First-principles data

At the r2SCAN level, MgPd₂Au₅ (Pbam, #55) shows a reflectance (λ = 450 nm) of 53 %, a reflectance (λ = 550 nm) of 58 %, a reflectance (λ = 633 nm) of 65 % and a reflectance (λ = 650 nm) of 67 %.